Computed values

1. γ′-GaSe (space group R-3m), sheet, 3 layers: PBEsol+D3 cleavage energy 0.34 J/m²
2. Fe2Pt3Al (space group Cmmm): DFT-PBEsol average DOS within approximately ±0.4 eV of the Fermi level 0.696 states/eV per atom, spin polarization near EF -53.89 %, highest spin moment of any atom 2.981 Bohr magnetons
3. Cs2In2As2O (space group #12): DFT-HSE06 calculated max. energy gap near EF 1.684 eV, calculated gap between the highest occupied and lowest unoccupied levels 1.684 eV
4. B19 VPt (space group Pmma), (001) surface, 19.0 Å film: MACE-MPA-0 (machine-learned potential) surface energy γ 1.83 J/m²
5. BaPdGa6 (space group P4/mmm), In substituting for Pd, 1 in 4: DFT-r2SCAN unit cell dimension a 4.551 Å, lattice parameter c 8.020 Å, average nearest-neighbor distance at the 8-coordinate dopant site 2.799 Å, relative change in mean atomic volume 2.828 %
6. CdGa4Bi4S(010) slab (space group #160), film thickness 8.9 Å: HISS calculated VBM–CBM gap 1.15 eV
7. BaPtNiAl5(100) slab (space group #44), film thickness 8.2 Å: DFT-r2SCAN mean NN distance 2.542 Å, film thickness (nucleus to nucleus) 6.658 Å, minimum nearest-neighbour distance 2.296 Å
8. YZr3Al8 (space group #160), neutral vacant Zr site (Va_Zr) (next to 12 Al, 3 Y and 1 Zr), supercell of 36 atoms: DFT-r2SCAN average DOS within approximately ±0.4 eV of the Fermi level 0.313 states/eV per atom